{"formula": "CoPS", "sg": "Pca21", "xc": "PBEsol", "strong-absorption edge at α = 10 × 10⁴ cm⁻¹ [eV]": 1.687, "reflectivity at 589 nm [%]": 56.85, "n at 589 nm": 6.364, "n at 193 nm": 1.441, "absorption index k at 193 nm": 2.239}
{"formula": "La3Al15Zr5O37", "sg": "Cc", "xc": "HSE06", "atomic volume [Å³ per atom]": 11.1}
{"formula": "Au3TeF8", "sg": "C222", "xc": "PBEsol", "electronic DOS in a window of about ±0.4 eV centered on the Fermi energy [states/eV per atom]": 0.510}
{"formula": "β-trigermanium tetranitride", "sg": "P63/m", "case": "+3% (11-20) biaxial strain", "xc": "PBEsol", "atomic volume [Å³ per atom]": 12.8}
{"formula": "NbMoCr3C2", "sg": "Cm", "case": "-2% [001] uniaxial strain", "xc": "HSEsol", "computed E_gap [eV]": 0.00}
{"formula": "GaBiV2O8", "sg": "P-1", "xc": "PBEsol+U", "computed E_gap [eV]": 2.11}
{"formula": "Au2CoSn", "sg": "F-43m", "xc": "SCAN", "magnetization M [μ_B/atom]": 0.50}
{"formula": "InAlO3", "sg": "R3c", "case": "-3% (10-10) biaxial strain", "xc": "mTASK", "computed minimum direct energy gap [eV]": 4.153}
{"formula": "CoPt", "sg": "P-3m1", "case": "cell parameters taken from CoNi", "xc": "r2SCAN", "magnetization M [μ_B/atom]": 1.03, "experiment": "unstrained CoPt (tetragonal, P4/mmm): saturation moment per atom = 1.18 μB"}
{"formula": "Hf3Te", "sg": "I-4", "xc": "HISS", "electronic DOS in a window of about ±0.4 eV centered on the Fermi energy [states/eV per atom]": 0.448}
{"formula": "Hg2Cd2S2TeSe", "sg": "P1", "xc": "PBEsol", "atomic volume [Å³ per atom]": 28.2}
{"formula": "NaAlCr2O8", "sg": "C2/m", "xc": "SevenNet-l3i5 (machine-learned potential)", "Voigt–Reuss–Hill shear modulus [GPa]": 24.52, "E_Hill [GPa]": 60.30, "Voigt-Reuss-Hill Poisson ratio ν_VRH": 0.230, "polycrystalline longitudinal sound velocity [km/s]": 4.942, "transverse wave speed c_T in a polycrystalline solid [km/s]": 2.928, "θ_D from the mean sound velocity [K]": 404.1}
{"formula": "VTaMnGe", "sg": "F-43m", "xc": "MACE-MPA-0 (machine-learned potential)", "atomic volume [Å³ per atom]": 14.3}
{"formula": "CoAgAl", "sg": "P3m1", "xc": "HSE06", "remark": "doubtful", "atomic volume [Å³ per atom]": 15.3}
{"formula": "CaZrO3", "sg": "Amm2", "xc": "AM05", "harmonic mean of the directional hole effective masses [m₀]": 1.522}
{"formula": "In2ZrSe3", "sg": "P21/m", "case": "+1.2% (010) biaxial strain", "xc": "HSE06", "computed E_gap [eV]": 0.40}
{"formula": "Ti5Sn", "sg": "Cmmm", "xc": "HSE06", "remark": "doubtful: the average over energy may be far from the value at the Fermi level itself, and can even change the other way", "electronic DOS in a window of about ±0.2 eV centered on the Fermi energy [states/eV per atom]": 0.633}
{"formula": "Co3Zn", "sg": "R-3m", "xc": "optPBE-vdW", "electronic DOS in a window of about ±0.2 eV centered on the Fermi energy [states/eV per atom]": 1.074, "mean Fermi speed [10⁵ m/s]": 2.797, "spin polarization near E_F [%]": -64.09, "maximum local spin moment [μ_B]": 1.625, "MAE per atom (> 0 for easy axis) [meV atom⁻¹]": 0.056, "MAE density (easy axis if positive) [MJ/m³]": 0.773}
{"formula": "Cd3Be5S4Se4", "sg": "P3m1", "xc": "r2SCAN", "formation energy [eV/atom]": -0.83}
{"formula": "Au2AlFeO4", "sg": "R-3m", "xc": "PBEsol", "electronic DOS in a window of about ±0.2 eV centered on the Fermi energy [states/eV per atom]": 0.456, "spin polarization near E_F [%]": -97.06, "maximum local spin moment [μ_B]": 0.903}
{"formula": "MgZn4Se4Te", "sg": "Imm2", "case": "-1.2% (001) biaxial strain", "xc": "PET-MAD-S 1.6+D3(BJ) (machine-learned potential)", "atomic volume [Å³ per atom]": 23.9}
{"formula": "CaPt2As", "sg": "I-42d", "xc": "HSEsol+SOC", "computed E_gap [eV]": 0.00}
{"formula": "distrontium stannate", "sg": "I4/mmm", "case": "at 15 GPa", "xc": "r2SCAN", "atomic volume [Å³ per atom]": 13.6}
{"formula": "Mn2HgC", "sg": "R-3m", "xc": "optB86b-vdW", "electronic DOS in a window of about ±0.2 eV centered on the Fermi energy [states/eV per atom]": 0.547, "mean Fermi speed [10⁵ m/s]": 2.909, "spin polarization near E_F [%]": -47.00, "maximum local spin moment [μ_B]": 2.380}